Calculated properties

r2SCAN gives Lu2Co2O7 (space group Fd-3m) a mass density of 8.44 g/cc, an energy relative to competing phases of 13 meV/atom and an E_coh of 5.83 eV/atom. r2SCAN predicts that ThZr2N4 (space group Cmcm, #63) has a mass density of 8.21 g/cc, an energy relative to competing phases of -26 meV/atom and an E_coh of 7.04 eV/atom. r2SCAN predicts that Sr7BeTa32O88 (space group P3, #143) has a mass density of 7.77 g/cc, an energy relative to competing phases of 17 meV/atom and an E_coh of 7.26 eV/atom. r2SCAN gives In2W3O12 (space group P213, #198) a mass density of 4.78 g/cc, an energy relative to competing phases of 13 meV/atom and an E_coh of 5.86 eV/atom. r2SCAN gives ReAlSi (space group Cmcm, #63) a mass density of 9.93 g/cc and an E_coh of 5.74 eV/atom. r2SCAN+rVV10 gives Cs2Ge2SiO7 (space group P1) a mass density of 4.18 g/cc and an E_coh of 5.07 eV/atom. r2SCAN predicts that PtTi15O32 (space group Fmmm, #69) has a mass density of 4.72 g/cc, an energy relative to competing phases of 15 meV/atom and an E_coh of 6.62 eV/atom. r2SCAN predicts that LaLuO2 (space group R-3m, #166) has a mass density of 9.54 g/cc, an energy relative to competing phases of 65 meV/atom, an E_coh of 6.61 eV/atom and a density of states at the Fermi level of 0.16 per eV per atom.